Computed values

According to HSE12, the (11-20) surface of BaSnO3 in R-3 (5.7 Å film) has an ionization potential (IP) of 6.60 eV. Measurements on BaSnO3 (Pm-3m) find an ionisation energy of 7.01 eV.
At the hybrid DFT (HSE06) level, Hg_Au (14-fold site) in orthorhombic Ag₃Au₃Mg₂ in Immm (1 in 12) shows a D(E) averaged from about 0.4 eV below to about 0.4 eV above EF of 0.249 states/eV per atom.